RPBE//rev-vdW-DF2 gives Al(CH₃)₂Cl/Al-terminated Al₃Ta(110) with an Cl precoverage of 8.6 nm⁻² (surface cell area 1.4 nm²) (remark: the same calculation in rev-vdW-DF2 missed its lab check on clean surfaces; the surface itself rearranges; an adsorbed state may be short-lived; the layer has a lower arrangement that the search missed; may include a further rebuilding of the surface) a ΔE_ads (negative for stable adsorption) of 2.56 eV and a weakening of adsorption relative to the clean surface (positive if weaker) of 3.19 eV.
ωB97M-V//r²SCAN+rVV10 predicts that Zr(NMe2)4 adsorbed on bare α-quartz SiO2(0001), closed by siloxane bridges (associative (non-dissociative) adsorption at 0.70 nm⁻²) (remark: not checked against measurements) has a binding energy to the surface (negative if bound) of -0.72 eV.
RPBE//rev-vdW-DF2 gives CO₂* on CO-precovered Rh(211), 9.4 CO nm⁻² (surface cell area 1.07 nm²) (remark: the same calculation in rev-vdW-DF2 missed its lab check on clean surfaces) a ΔE_ads (negative for stable adsorption) of 0.21 eV.
RPBE//rev-vdW-DF2 gives SiF₄ adsorbed on Si-terminated IrSi(011) (b < a < c) precovered with 10.2 F nm⁻² (surface cell area 1.57 nm²) (remark: the same calculation in rev-vdW-DF2 missed its lab check on clean surfaces; the surface itself rearranges; the layer rearranges into a lower form than its reference; the layer has a lower arrangement that the search missed; the search may have missed a lower arrangement of the layer; may include a further rebuilding of the surface) a ΔE_ads (negative for stable adsorption) of 0.07 eV and a weakening of adsorption relative to the clean surface (positive if weaker) of -0.03 eV.